crystal; space group; system; functional; conduction band minimum below the vacuum level [eV]; experiment
pyrite-type SnO2; Pa-3; (110) surface, O-terminated, with Sn2O2 beneath, from the bulk band edges; DFT-HSE06; 5.73; SnO2 (P42/mnm): electron affinity = 4.8 eV